Simulation summary

formula	symmetry	system	theory	remark	result	measured
tetragonal AgBGeO$_4$	I-4	(100) facet, film 9.7 angstroms in thickness	DFT (PBEsol)	-	electron affinity (EA) 4.0 eV	-
delta′-Ti$_2$N	-	Cd-for-Ti substitution (CdTi), substituted fraction x = 1/20	HSE06 hybrid DFT	-	substitution energy E$_{sub}$ 3.9 eV	-
Co7Al12	P-1	-	rev-vdW-DF2	-	density of electronic states g(E) within roughly 0.4 eV on either side of the Fermi level 0.596 states/eV per atom	-
cubic ZrV$_2$O$_7$ (zirconium vanadium oxide)	Pa-3	Hf-for-vanadium substitution (Hf$_\text{V}$), substituted fraction x = 1/8	Hartree-Fock	-	total spin moment per cell 1 μB; largest single-site spin moment (m$_{max}$) 0.462 μB	-
tetragonal V-Cr compound V$_5$Cr$_3$	P4/mmm	(110) facet, film 8.2 angstroms in thickness	DFT (PBEsol)	-	surface energy γ 3.0 J m⁻²	-
Bi$_2$Sb$_2$S$_3$Te$_3$	-	neutral vacant S site (VS) (next to 1 Bi and 2 Sb) in a sheet, vs. pure elements, 20 atoms/cell	SevenNet-l3i5+D3(BJ) (machine-learned potential)	-	formation enthalpy 1.1 eV	-
triclinic Y$_2$P$_2$TeSe	P-1	-	r2SCAN meta-GGA	-	density of electronic states g(E) within roughly 0.4 eV on either side of the Fermi level 0.200 states/eV per atom; mixing enthalpy with respect to P21/m YPSe and P21/m YPTe 32.33 meV/atom	-
monoclinic MgZn$_6$S$_3$Te$_4$	Cm	I-for-Te substitution (ITe) (site 3 of 4), substituted fraction x = 1/12	DFT-LDA	doubtful: it includes the strain energy of another functional's geometry	substitution energy E$_{sub}$ 0.6 eV	-
Pt2Co2SiGe	P4mm	Ni substituting for Co, 25% Ni	r2SCAN meta-GGA	doubtful	total spin moment per cell 0.091 μB; largest single-site spin moment (m$_{max}$) 0.043 μB	-
trigonal Rb$_3$NaW$_2$O$_8$ (rubidium sodium tungsten oxide)	P-3m1	H-for-O substitution (HO) (2-fold site), substituted fraction x = 1/16	DFT (PBEsol)	-	substitution energy E$_{sub}$ 5.0 eV	-
orthorhombic K$_2$HfH$_2$F$_4$	Amm2	-	r2SCAN meta-GGA	doubtful	direction-averaged hole mass m$_h$ (harmonic mean) 3.046 mₑ	-
trigonal CsKZn$_2$As$_2$ (cesium potassium zinc arsenide)	P-3m1	neutral vacant Zn site (VZn), vs. pure elements, 24 atoms/cell	r2SCAN meta-GGA	doubtful	formation enthalpy 2.0 eV	-
PuSi	Pnma	(001) surface, 8.4 Å film	GAM	-	density of electronic states g(E) within roughly 0.2 eV on either side of the Fermi level 2.917 states/eV per atom; spin polarisation near the Fermi level 87.72 %; largest single-site spin moment (m$_{max}$) 5.728 μB	-
tetragonal FeRh$_2$Ge (iron rhodium germanide)	I4/mmm	-	r2SCAN meta-GGA	-	formation energy -0.4 eV per atom	-
rhombohedral Ca-La-Al compound Ca$_3$LaAl$_8$	R3m	neutral vacant Al site (VAl) (site 2 of 4), vs. pure elements, 48 atoms/cell	r2SCAN-L	doubtful: it includes the strain energy of another functional's geometry	formation enthalpy 1.4 eV	-
fluorite-type PtSn$_2$	-	(110) facet, film 11.4 angstroms in thickness	r2SCAN+SOC	-	density of electronic states g(E) within roughly 0.2 eV on either side of the Fermi level 0.402 states/eV per atom	-
hexagonal Ni$_2$PTe$_2$	P6$_3$/mmc	-	r2SCAN+rVV10	-	density of electronic states g(E) within roughly 0.2 eV on either side of the Fermi level 0.510 states/eV per atom	-
rhombohedral La-Ag-Zn compound LaAg$_2$Zn	R-3m	-	optPBE-vdW	-	density of electronic states g(E) within roughly 0.2 eV on either side of the Fermi level 0.729 states/eV per atom; average v$_F$ 4.687 10⁵ m/s	-
rhombohedral Rh$_3$InGaS$_2$ (rhodium indium gallium sulfide)	R-3m	-	r2SCAN meta-GGA	-	bulk modulus 121 GPa	-
Fe2Al	I41/amd	(110) surface, 5.0 Å film	HSE06 hybrid DFT	-	computed VBM–CBM gap 0.0 eV	-
1T-HfS$_2$	P-3m1	Mg-for-Hf substitution (MgHf), substituted fraction x = 1/9	HSE06 hybrid DFT	-	computed max. energy gap near E$_F$ 1.717 eV; computed E$_{LUMO}$ − E$_{HOMO}$ 0.000 eV	undoped HfS2 (P-3m1): band gap = 2.0 eV (indirect)
Rb2Au2SeTe	Amm2	-	SG4	-	direction-averaged hole mass m$_h$ (harmonic mean) 0.736 mₑ	-
tetragonal Rb$_2$PdH$_4$ (rubidium palladium hydride)	P4$_2$/mnm	-	PBEsol+DMFT	-	maximum PM-phase persistent d-shell moment 0.024 μB; max. instantaneous d moment 0.660 μB	-
tetragonal Nb-W-Pd compound Nb$_6$WPd	I4/mmm	-	BEEF-vdW	-	density of electronic states g(E) within roughly 0.4 eV on either side of the Fermi level 0.882 states/eV per atom	-